Simulation summary

Q: What does HSE06 hybrid DFT give for Fe substituting for Zn in ZnWO4 (space group P2/c) (1 in 4)?
A: The lattice constant a is 4.704 Å, the lattice constant b is 5.744 Å, the lattice constant c is 4.921 Å, the mean distance from the doped site to its 6 nearest neighbours is 2.126 Å and the change in volume per atom is 0.319 %.

Task: estimate the DFT (PBEsol) result for a Zn-on-Mn substitution in phi-Mn3Al10 (1 out of 6).
Answer: lattice constant a 7.502 Å, lattice constant c 7.745 Å, mean distance from the doped site to its 12 nearest neighbours 2.653 Å and change in volume per atom 1.567 %